1. dolomite CaMgC2O6 (space group R-3), +0.5% uniaxial strain along [0001]: DFT (LDA) energy relative to the unstrained cell 0.069 meV/atom, uniaxial stress, positive in tension 0.427 GPa
2. HgZr3 (space group #223): PET-OMAD-S (machine-learned potential) shear modulus (Hill average) 54.40 GPa, Young's modulus (Hill average) 139.9 GPa, elastic constant C11 212.7 GPa, elastic constant C12 57.41 GPa, elastic constant C44 42.74 GPa, Poisson's ratio (Hill average) 0.286